First-principles data

K3Ac(PO4)2 in P21/m / r2SCAN / K 3p orbital occupancy per atom 6.0 / centre of gravity of the occupied K 3p states with respect to the top of the valence band -11.59 eV / Ac 6d orbital occupancy per atom 1.1 / centre of gravity of the occupied Ac 6d states with respect to the top of the valence band -3.37 eV / Ac 5f orbital occupancy per atom 0.4 / centre of gravity of the occupied Ac 5f states with respect to the top of the valence band -2.59 eV
orthorhombic NpBaRb₂O₅ in Immm, No. 71 / r2SCAN+U / Rb 4p orbital occupancy per atom 5.9 / centre of gravity of the occupied Rb 4p states with respect to the top of the valence band -9.96 eV / Ba 5p orbital occupancy per atom 5.9 / centre of gravity of the occupied Ba 5p states with respect to the top of the valence band -11.60 eV / Np 6d orbital occupancy per atom 1.8 / centre of gravity of the occupied Np 6d states with respect to the top of the valence band -3.01 eV
cubic InRhDy₄ in F4̄3m, No. 216 / r2SCAN / Dy 5d orbital occupancy per atom 2.0 / band center ε_5d − E_F of occupied Dy states -1.66 eV / Rh 4d orbital occupancy per atom 8.4 / band center ε_4d − E_F of occupied Rh states -2.75 eV / In 5s orbital occupancy per atom 1.1 / band center ε_5s − E_F of occupied In states -5.81 eV
monoclinic IrMnSb₆ in C2/m, No. 12 / r2SCAN+rVV10 / Sb 5p orbital occupancy per atom 3.3 / band center ε_5p − E_F of occupied Sb states -3.43 eV
tetragonal ScCuTeO₆ in P4₂nm, No. 102 / r2SCAN / Cu 3d orbital occupancy per atom 8.9 / centre of gravity of the occupied Cu 3d states with respect to the top of the valence band -3.74 eV / Sc 3d orbital occupancy per atom 1.1 / centre of gravity of the occupied Sc 3d states with respect to the top of the valence band -3.16 eV / Te 5s orbital occupancy per atom 0.7 / centre of gravity of the occupied Te 5s states with respect to the top of the valence band -9.78 eV
orthorhombic Ni₁₃La₄C₄ in Cmmm, No. 65 / r2SCAN / La 5d orbital occupancy per atom 2.4 / band center ε_5d − E_F of occupied La states -2.94 eV / La 4f orbital occupancy per atom 0.3 / band center ε_4f − E_F of occupied La states -2.06 eV / Ni 3d orbital occupancy per atom 8.8 / band center ε_3d − E_F of occupied Ni states -2.05 eV
RbSrNbS4 in P21/m / r2SCAN+rVV10 / Rb 4p orbital occupancy per atom 6.0 / centre of gravity of the occupied Rb 4p states with respect to the top of the valence band -9.72 eV / Nb 4d orbital occupancy per atom 3.9 / S 3p orbital occupancy per atom 4.8 / centre of gravity of the occupied S 3p states with respect to the top of the valence band -1.55 eV
triclinic C₈H₂₀BiCuI₅N in P1̄, No. 2 / r2SCAN+rVV10 / Bi 6p orbital occupancy per atom 2.0 / centre of gravity of the occupied Bi 6p states with respect to the top of the valence band -3.66 eV / Cu 3d orbital occupancy per atom 9.9 / centre of gravity of the occupied Cu 3d states with respect to the top of the valence band -1.01 eV / C 2p orbital occupancy per atom 3.0 / centre of gravity of the occupied C 2p states with respect to the top of the valence band -5.83 eV
monoclinic Cs₈Br₃Cl₄F in C2/m, No. 12 / r2SCAN+rVV10 / Cs 5p orbital occupancy per atom 6.0 / centre of gravity of the occupied Cs 5p states with respect to the top of the valence band -6.22 eV / Br 4p orbital occupancy per atom 5.8 / centre of gravity of the occupied Br 4p states with respect to the top of the valence band -0.33 eV / Cl 3p orbital occupancy per atom 5.8 / centre of gravity of the occupied Cl 3p states with respect to the top of the valence band -0.63 eV
monoclinic NpK₂CsO₄ in C2/m, No. 12 / r2SCAN+U / Np 5f orbital occupancy per atom 3.7 / centre of gravity of the occupied Np 5f states with respect to the top of the valence band -1.59 eV / O 2p orbital occupancy per atom 4.8 / centre of gravity of the occupied O 2p states with respect to the top of the valence band -2.72 eV
Fe2Pd6Sb in Fmmm / r2SCAN / Fe 3d orbital occupancy per atom 6.4 / band center ε_3d − E_F of occupied Fe states -3.91 eV / Pd 4d orbital occupancy per atom 9.4 / band center ε_4d − E_F of occupied Pd states -3.04 eV / Sb 5s orbital occupancy per atom 1.5 / band center ε_5s − E_F of occupied Sb states -10.59 eV
C4H2N2O2STl2 in P21/c / r2SCAN+rVV10 / Tl 6s orbital occupancy per atom 1.9 / centre of gravity of the occupied Tl 6s states with respect to the top of the valence band -3.55 eV / Tl 6p orbital occupancy per atom 0.7 / centre of gravity of the occupied Tl 6p states with respect to the top of the valence band -3.50 eV / C 2p orbital occupancy per atom 2.3 / centre of gravity of the occupied C 2p states with respect to the top of the valence band -6.03 eV